Calculated properties

HfV3O8 (space group No. 115) by PBE → cell volume per atom 10.1 Å^3/atom
TaW2ReS8 (space group No. 10) by rev-vdW-DF2 → computed Eg 0.00 eV